First-principles data

Compound; Symmetry; experiment; Method; Theoretical band gap Eg [eV]
orthorhombic Ru4Ga4Ge4Si; Cmce; -; HSE; 0.48
trigonal potassium trifluoromethoxide; P-3m1; -; HSE; 7.99
CaCuZnTa2N5; Cc; -; HSE; 2.78
rhombohedral titania; R3; TiO2 (phase not stated): band gap 3.0 eV (bulk); r2SCANh; 3.18
orthorhombic cadmium germanium nitride; Pna21; -; DD-r2SCANH with spin-orbit coupling; 2.56
monoclinic Gd2CuTiO6; P21/m; -; r2SCAN+U; 2.15
Pt3Te; I4/mmm; -; r2SCAN+D4; 0.00
trigonal ScAlTeO6; P-31c; -; r²SCAN; 4.00
Cs3InBiAs; Ima2; -; HSE; 0.89
MgMn2F6; R3; -; r2SCAN+U; 4.18
hexagonal KNb3O5F6; P6322; -; r2SCANh; 4.38
orthorhombic Pb2Bi2Ti4O13; Imm2; -; HSE; 1.87